Calculated properties

We ran PBEsol, harmonic on Li2NiH5 in P4/mmm and found that its lowest Γ-point optical phonon frequency (PBEsol, negative if imaginary) is 171 1/cm, its ω_max(Γ) (PBEsol, no NAC) is 1925 1/cm, its lowest cell-doubling zone-boundary phonon frequency from PBEsol (imaginary frequencies given as negative) is -24 1/cm, its most negative phonon frequency (PBEsol, 0 if no imaginary modes) is -24 1/cm and its maximum phonon frequency (PBEsol) is 1960 1/cm.